Calculated properties

According to r2SCAN, triclinic Cd3O2(SO4) (P-1, triclinic) has an effective mass of electrons of 0.36 mₑ. At the r²SCAN+rVV10 level, triclinic C10H8Br2N2Zn (P-1, triclinic) shows an effective mass of electrons of 5.10 mₑ. According to r2SCAN, rhombohedral BaCa2(PO4)2 (R-3, rhombohedral) has an effective mass of electrons of 2.10 mₑ. At the r2SCAN level, monoclinic SrRuF5 (C2/c, monoclinic) shows an effective mass of electrons of 35.00 mₑ. According to r2SCAN, rhombohedral MgSi(BO3)2 (R-3, rhombohedral) has an effective mass of electrons of 1.30 mₑ. At the r²SCAN+U level, monoclinic FeTi2O2(PO4)2 (P21/c, monoclinic) shows an effective mass of electrons of 7.20 mₑ. According to r2SCAN, tetragonal RbKCaH4 (I4mm, tetragonal) has an effective mass of electrons of 0.88 mₑ. At the r2SCAN level, monoclinic Gd5Ru2O12 (C2/m, monoclinic) shows an effective mass of electrons of 8.30 mₑ. According to r2SCAN, Sr2YTaO6 (I4/m) has an effective mass of electrons of 0.86 mₑ. According to r2SCAN, rhombohedral Mg3MoO6 (R-3, rhombohedral) has an effective mass of electrons of 3.40 mₑ. According to r²SCAN+rVV10, monoclinic K2MgP2S6 (P21/c, monoclinic) has an effective mass of electrons of 1.10 mₑ. According to r2SCAN, monoclinic Ba2OsN4 (P21/m, monoclinic) has an effective mass of electrons of 1.40 mₑ. At the r2SCAN level, trigonal AlSiP (P3m1, trigonal) shows an effective mass of electrons of 0.36 mₑ. According to r2SCAN, tetragonal Cs2Cu2CrS4 (P42/mcm, tetragonal) has an effective mass of electrons of 0.86 mₑ. According to r2SCAN, monoclinic CuGe2P3 (Cc, monoclinic) has an effective mass of electrons of 0.21 mₑ. According to r2SCAN, tetragonal Mn3Ga2Cr12Se24 (I-4m2, tetragonal) has an effective mass of electrons of 0.54 mₑ. At the r2SCAN level, monoclinic K3Ca2TaO6 (C2/m, monoclinic) shows an effective mass of electrons of 0.90 mₑ. According to r²SCAN+rVV10, triclinic Sb(CH3)(N3)2 (P-1, triclinic) has an effective mass of electrons of 3.00 mₑ. According to r²SCAN+rVV10, monoclinic SbOCl (C2/m, monoclinic) has an effective mass of electrons of 0.87 mₑ. According to r2SCAN, hexagonal Ba2CuZn2P3 (P63/mmc, hexagonal) has an effective mass of electrons of 0.70 mₑ. At the r²SCAN+rVV10 level, triclinic C14H18N4O2 (P-1, triclinic) shows an effective mass of electrons of 21.00 mₑ. According to r2SCAN, tetragonal KNaNdTaO5 (P4/nmm, tetragonal) has an effective mass of electrons of 0.91 mₑ. At the r2SCAN level, monoclinic Li2TcGaH6 (Cm, monoclinic) shows an effective mass of electrons of 1.80 mₑ. At the r²SCAN+rVV10 level, KSeBr3 (P21/m) shows an effective mass of electrons of 4.50 mₑ. At the r²SCAN+U level, trigonal CaMnTeO6 (P312, trigonal) shows an effective mass of electrons of 6.90 mₑ. At the r²SCAN+rVV10 level, cubic Cs2LiSbBr6 (Fm-3m, cubic) shows an effective mass of electrons of 0.52 mₑ. At the r²SCAN+rVV10 level, orthorhombic Rb2Ni2PtSe4 (Fmmm, orthorhombic) shows an effective mass of electrons of 1.30 mₑ. According to r2SCAN, Sr3Ta2O8 (C2/c) has an effective mass of electrons of 3.20 mₑ. According to r2SCAN, Cs2MnFe(CN)6 (Fm-3m) has an effective mass of electrons of 5.10 mₑ. At the r2SCAN level, monoclinic Li2Ca3PuO6 (C2/m, monoclinic) shows an effective mass of electrons of 22.00 mₑ. According to r2SCAN, Sr2ErBiO6 (P21/c) has an effective mass of electrons of 0.64 mₑ. According to r²SCAN+rVV10, monoclinic Rb2Sb4S7 (P21/c, monoclinic) has an effective mass of electrons of 0.36 mₑ.